First-principles data

According to optB88-vdW, B$_{2}$NP (Amm2) (at 3 GPa) has an electron effective mass of 0.41 m₀.
According to PBE, ordered Ta$_{0.5}$Nb$_{0.5}$C (P4/mmm) has a ΔH$_{f}$ of -0.64 eV/atom.
At the CHGNet 0.3.0 (machine-learned potential) level, Ga$_{2}$AlP$_{3}$ (P3m1) (-1% biaxial strain in the (0001) plane) shows an atomic volume of 20.7 Å³ per atom.
At the SevenNet-l3i5 (machine-learned potential) level, Mg$_{5}$Zn$_{2}$Se$_{7}$ (Immm) shows a lowest optical phonon frequency at Γ (imaginary shown as negative) of -66.56 1/cm.